First-principles data

## gaseous IrF4⁺, triplet, cation of: iridium tetrafluoride
ωB97X-D3(BJ) results
remark: a ground state's spin is unsure
Ir-F distance (center to ligand): 1.777 Å
smallest F-Ir-F angle: 90 degrees
largest F-Ir-F angle: 180 degrees

## gas-phase ligand-exchange reaction IrF₆ + AlH₃ → IrHF₅ + AlH₂F
ωB97X-D3(BJ) results
Ir-F distance (reacting bond in the first reactant): 1.83 Å
Ir-F Mayer bond order (reacting bond in the first reactant): 0.96
Hirshfeld charge on the Ir in the first reactant: 0.87 e
Al-H distance (reacting bond in the second reactant): 1.59 Å
Al-H Mayer bond order (reacting bond in the second reactant): 0.95
Hirshfeld charge on the Al in the second reactant: 0.49 e

## an intermediate of the gas-phase protolysis IrF6 + HI → IrF5I + HF, quartet, whose only reacting bonds are the old Ir-F and the new H-F
ωB97X-D3(BJ) results
Ir-F distance (bond that the reaction breaks): 2.10 Å
Ir-F Mayer bond order (bond that the reaction breaks): 0.35
H-I distance (bond that the reaction breaks): 2.18 Å
H-I Mayer bond order (bond that the reaction breaks): 0.29
Ir-I distance (bond that the reaction forms): 3.99 Å
Ir-I Mayer bond order (bond that the reaction forms): 0.00

## gaseous IrF⁻, quartet, anion of: iridium monofluoride
ωB97X-D3(BJ) results
Ir-F distance: 2.014 Å

## gaseous IrFCl2⁻, doublet, anion of: dichlorofluoroiridium
ωB97X-D3(BJ) results
Ir-F distance: 1.942 Å
shortest Ir-Cl distance (center to ligand): 2.246 Å
longest Ir-Cl distance (center to ligand): 2.271 Å
Cl-Ir-Cl angle: 97 degrees
smallest Cl-Ir-F angle: 92 degrees
largest Cl-Ir-F angle: 170 degrees